Calculated properties

Q: What does PBEsol give for ordered Hf0.5Zr0.5Ag4 (C2/m) (+2.4% uniaxial deformation along [100])?
A: The calculated bandgap is 0.0 eV.

Task: estimate the r2SCAN result for SrNi2Si2 (I4/mmm).
Answer: D(E) averaged from about 0.2 eV below to about 0.2 eV above E_F 0.551 states/eV per atom